First-principles data

KLi3TiO4 (space group P-1)
functional: r2SCAN+rVV10
elastic shear modulus: 42 GPa
modulus of elasticity: 104 GPa

Br3 Nb2 Te1 (space group P1̄)
functional: r2SCAN+D4
elastic shear modulus: 17 GPa
modulus of elasticity: 43 GPa

Ga1 O12 Ti3 Tl9 (space group P2₁)
functional: r²SCAN
elastic shear modulus: 10 GPa
modulus of elasticity: 25 GPa

Ag1 Al1 Be2 Te4 (space group Pmn2₁)
functional: an optimally tuned hybrid (PBE-based)
tuned percentage of short-range HF exchange: 33.1 %
quadratic spread of the Wannier function used to tune the functional: 3.24 Å²

Fe2 Ge2 Si1 Zr3 (space group Cmcm)
functional: r²SCAN
bulk modulus B_0: 141 GPa

Ba4ZrW2O12 (space group R-3m), ion: Cu, by: interstitial, directions: 1
functional: r2SCAN (on a learned potential's structures, which DFT didn't relax again where its forces were small, with any size correction from that potential's own relaxations)
remark: here with no correction for the supercell's size
diffusion barrier of interstitial copper along the most favourable path: 2.81 eV

N9 Sc5 Zn6 (space group R3̄m)
functional: r²SCAN
V/N: 11.4 Å³ per atom

(107)-oriented La2 Ni5 P5 surface (space group I4/mmm), non-spin-polarized
functional: r²SCAN
remark: perhaps lowered by a distortion
surface energy per unit area: 1.04 J/m2

Be1 Mg1 Se5 Zn3 (space group P3m1)
functional: HSE
calculated minimum vertical gap between the valence and conduction bands: 2.61 eV

K2 S3 Sc6 Se6 (space group P3̄1m)
functional: r²SCAN
formation energy: -1.98 eV per atom

Al54 Co12 La5 (space group P6/mmm)
functional: r²SCAN
net spin moment: 0.00 Bohr magnetons per atom

Cl1 Cs2 F4 O2 Ta1 (space group Cmc2₁)
functional: r2SCAN+rVV10
elastic shear modulus: 6 GPa
modulus of elasticity: 16 GPa

YFe2O5 (space group Pbam)
functional: r2SCANh
calculated band-gap energy: 2.12 eV

Mg4 Nb2 O9 (space group P3̄c1)
functional: r2SCAN+rVV10
net spin moment: 0.00 Bohr magnetons per atom

C1 O5 Y2 (space group C2/c)
functional: r2SCAN+D4
elastic shear modulus: 67 GPa
modulus of elasticity: 175 GPa

(100)-oriented Ga2 Ni5 Zn3 surface (space group Cmmm), sites: 1
functional: the study of adsorption in the RPA (on RPBE's orbitals and r2SCAN's structures)
adsorption energy of CH₃ in the random phase approximation: 0.68 eV

Ag1 S3 Tl1 U1 (space group Cmcm)
functional: HSE
calculated minimum vertical gap between the valence and conduction bands: 1.98 eV

CoIrGa2 (space group Fm-3m), no spin
functional: r2SCAN+rVV10
calculated band-gap energy: 0.00 eV

Mn2 O6 Sn1 (space group P4₂/mnm)
functional: r²SCAN
formation energy: -1.91 eV per atom

Nd1 Sb1 Zr1 (space group I4/mmm)
functional: r²SCAN
remark: 4f moments left out
maximum local moment m_max: 0.14 μ_B
volume magnetization μ_0M: 0.06 T
Fermi-level spin polarization magnitude: 22 %
energetic preference for ferromagnetism over the lowest-lying alternative ordering: 12 meV per magnetic atom

CsRu2Ir2Ga2As2 (space group P-4m2)
functional: r²SCAN
bulk modulus B_0: 67 GPa

Y2AuIn (space group Fm-3m)
functional: r²SCAN
net spin moment: 0.00 Bohr magnetons per atom

In2 N4 Ti1 Zn1 (space group Pmn2₁)
functional: HSE
net spin moment: 0.00 Bohr magnetons per atom

CeHf3O8 (space group P1)
functional: r²SCAN
mass per unit volume: 9.43 g/cc
formation energy with respect to competing phases: 56 meV per atom
atomization energy per atom: 7.54 eV per atom